{"formula": "potassium plutonium tin chloride KPuSnCl₆", "sg": "P4₂nm", "case": "119Sn Mössbauer effect", "xc": "r2SCAN", "δIS (Sn, rel. to CaSnO₃ or SnO₂) [mm/s]": 4.37, "quadrupole splitting ΔEQ of Sn [mm/s]": 0.14, "Sn-site Vzz [×10²¹ V/m²]": -1.70, "Sn quadrupolar asymmetry parameter ηQ": 0.16}
{"formula": "CsOH", "sg": "Pnma", "xc": "r2SCAN", "E(VB) − E(VB−1) [eV]": 0.00}
{"formula": "Rb₂KAsF₆", "sg": "Fm3̄m", "xc": "r2SCAN with spin–orbit coupling", "SOC-induced valence-band spin splitting [meV]": 0.00, "spin-splitting coefficient αVB [eV Å]": 0.00, "conduction-electron spin splitting [meV]": 0.00, "spin-splitting coefficient α for conduction electrons [eV Å]": 0.00}
{"formula": "Rb2Li5B7O14", "sg": "Ama2", "xc": "r2SCAN shifted to the HSE06 gap", "n∞": 1.56, "high-frequency dielectric constant": 2.43, "optical constant n at 589 nm": 1.57, "double refraction at long wavelengths": 0.017, "birefringence at 589 nm": 0.018, "V-number": 77}
{"formula": "sodium plutonium oxide Na₃Pu₄O₁₂", "sg": "P1̄", "xc": "r2SCAN", "V/N [Å³/atom]": 15}
{"formula": "intermetallic TaMo₅", "sg": "P4/mmm", "xc": "r2SCAN", "Bader volume averaged over Ta sites [Å^3]": 15.2, "Bader volume averaged over Mo sites [Å^3]": 16.1}
{"formula": "intermetallic UCoGa", "sg": "P6̄2m", "xc": "r2SCAN", "average Bader charge of U [e]": 1.13, "average Bader charge of Co [e]": -0.86, "average Bader charge of Ga [e]": -0.27}
{"formula": "Na₄CaGe₂Se₆", "sg": "C2", "xc": "r2SCAN+rVV10", "4s-projected electron count per Ge site in the occupied bands": 1.3, "band center ε_4s − E_VBM of occupied Ge states [eV]": -8.86, "4p-projected electron count per Ge site in the occupied bands": 2.4, "4p-projected electron count per Se site in the occupied bands": 4.9, "band center ε_4p − E_VBM of occupied Se states [eV]": -1.52}